Simulation summary

Formula, Space group, Case, Functional, Remark, Result
amorphous oxide of In and Zn in the atomic ratio 5:1, -, "O atom (bonded to 2 In and 2 Zn; 3.10 Å from the defect) at an O vacancy with one H 2.8 Å away (charge -1; as H on metal; the missing O was bonded to 2 In and 1 Zn; the metals nearest to the vacant site are In at 1.8 Å, Zn at 1.9 Å, In at 2.5 Å, Zn at 2.7 Å and In at 3.6 Å)", HSE06 on r2SCAN geometries, "such values missed their lab check; a learned potential made the glass; it may ionize in a larger cell; metals trap two of the electrons, and in HSE06 such forms are almost never as stable as charge +1", C_Q (e²qQ/h) of ¹⁷O -3.84 MHz
B on Si's site with added H near the interface of pseudomorphic Si0.75Ge0.25 on Si(001), -, "Si0.75Ge0.25 side of interface 1, d = 3.4 Å", DFT-r2SCAN, one site in one model; the passivant doesn't stay bonded at the defect; its rebonding leaves an atom further out short of a bond; not checked against measurements, "binding energy Eb referenced to an isolated H atom, positive for a bound state, with the defect charge unchanged at -1 0.59 eV"
hydroxylated monoclinic ZrO2(-111) surface (4.5 bridging OH/nm²), -, "surface Zr atom (bonded to 6 O, and to O of the adsorbate; 1.6 Å below the adsorbate-free surface's top heavy atom; one of 2 alike) beside intact adsorbed Si(OEt)4, adsorbed at a surface density of 0.75 × 10¹⁴ per cm²", r2SCAN on r2SCAN+rVV10 geometries, a bond of the surface opens, ground-state Bader charge of Zr 2.66 e; Bader charge of Zr with the core hole (hole charge included) 2.72 e; spread of initial-state Zr 3d5/2 binding-energy shifts over like sites (maximum minus minimum) 0.24 eV
amorphous In-Ga-Zn-O (In:Ga:Zn = 2:3:1), -, "Ga atom (neighbours O at 1.93, 2.01, 2.05, 2.09 and 2.28 Å; H at 1.54 Å; nearest metal Ga at 3.02 Å; 1.54 Å from the defect) at interstitial H (charge -1; as H on metal; nearest metals Ga at 1.5 Å, Ga at 2.5 Å, Ga at 2.7 Å, In at 2.9 Å and In at 3.2 Å)", HSE06 on r2SCAN geometries, such values missed their lab check; a learned potential made the glass; usually not the lowest form at this charge, ⁷¹Ga quadrupolar coupling constant C_Q -35.2 MHz; ηQ 0.72
amorphous SiO2 with 4.1 OH per nm², -, "band of the Si-O stretch of O bonded to Hf and Si (mixed with the antisymmetric Hf-O stretch of O bonded to Hf and Si; the lower in wavenumber of 2 such; one mode per cell) at the reacting site after the step (O)2HfCl2* + H2O → (O)2HfCl(OH)* + HCl (earlier: HfCl4 binds at O-H and loses Cl as HCl, then the grafted group loses Cl as HCl to another O-H), 1.5 nm² cell", HSE06-D3(BJ), "not checked against measurements; one small patch, and a learned potential made the glass; the product may have lower forms", per-cell infrared absorption intensity for light polarized normal to the surface 59 km/mol
4H-SiC, -, "F-Sc pair (F_C–Sc_Si), 4H polytype, charge -1, spin 1/2, on the hexagonal site of Si and the quasi-cubic site of C, about Cs symmetry, nucleus: Sc with 1 F at 2.02 Å and 3 C at 2.13 to 2.17 Å, part of the defect and with the most spin", DFT-HSE06, transition-metal guests' couplings missed their lab check, smallest-magnitude principal value of the ⁴⁵Sc hyperfine tensor 6.42 MHz; principal ⁴⁵Sc hyperfine coupling constant (second largest in magnitude) -17.7 MHz; largest-magnitude principal value of the ⁴⁵Sc hyperfine tensor 66.9 MHz; core-polarization contribution to the ⁴⁵Sc isotropic hyperfine coupling constant -24.6 MHz
bare rutile SnO2(110), -, "ordered monolayer of the amine C8H19N (R-NH2 → RNH2*, R = octyl)", optB88-vdW on rev-vdW-DF2 geometries, "this kind of calculation missed its lab check; sensitive to the slab's thickness; at one density or more, not every molecule is bonded to the surface", "most favourable monolayer density in terms of energy per molecule (of 2.33, 3.11 and 4.66) 2.33 molecules/nm²"
Ag, "Fm-3m, #225", S replacing Ag at the coherent twin interface with (111) twin plane, PBEsol on rescaled r2SCAN geometries (VASP), not checked against measurements, segregation energy at the site closest to the fault plane (negative = bound) -0.040 eV
amorphous In-Ga-Zn-O (In:Ga:Zn = 1:1:4), -, "Zn atom (bonded to 4 O; 3.61 Å from the defect) at interstitial H (charge -1; as a hydroxyl; nearest metals Zn at 2.4 Å, Ga at 2.6 Å, Zn at 2.6 Å, Ga at 2.7 Å and Zn at 2.8 Å)", LAK on r2SCAN geometries, "such values missed their lab check; a learned potential made the glass; the structure isn't a minimum in HSE06; it may ionize in a larger cell; metals trap two of the electrons, and in HSE06 such forms are almost never as stable as charge +1; includes a lasting rearrangement of the glass", ⁶⁷Zn quadrupolar coupling constant C_Q 40.4 MHz
"HfO2(-111) (monoclinic, hydroxylated, 2.3 terminal OH + 2.3 bridging OH + 2.3 H2O per nm²)", -, "surface Hf atom (bonded to 6 O, and to F of the adsorbate; 1.8 Å below the adsorbate-free surface's top heavy atom; one of 2 alike) beside reacted XeF2 (split into Xe (with no bond to the surface) and 2 × F (on Hf)), adsorbed at a surface density of 0.76 × 10¹⁴ per cm²", r2SCAN on r2SCAN+rVV10 geometries, other products may be lower, ground-state Bader charge of Hf 2.71 e; Bader charge of Hf with the core hole (hole charge included) 2.88 e; spread of initial-state Hf 4f7/2 binding-energy shifts over like sites (maximum minus minimum) 0.35 eV
clean Cu(110), -, "surface Cu atom (bonded to H and 7 Cu, and to Si of the adsorbate; 0.1 Å above the adsorbate-free surface's top heavy atom; one of 2 alike) beside the adsorbed product of the step SiH2Cl2 → SiH2Cl* + Cl*, adsorbed at a surface density of 0.93 × 10¹⁴ per cm²", r2SCAN ΔSCF on r2SCAN+rVV10 geometries, "its lab check passed, but had no case like this; the product may have lower forms", "Cu 2p3/2 binding energy (referenced to the Fermi level, calibrated to one measured line) 933.06 eV; ΔEB(Cu 2p3/2) relative to the substrate line 0.26 eV; Cu 2p3/2 initial-state shift vs. the substrate line 0.21 eV; final-state contribution to the Cu 2p3/2 core-level shift relative to the substrate peak 0.05 eV"
NbSi2, "P6_222, #180", "Ag diffusing by the vacancy mechanism, substituting for Si, as a complex with a vacant Si site", PBEsol on r2SCAN geometries, not checked against measurements, solute–vacancy binding energy (positive = attractive) 0.17 eV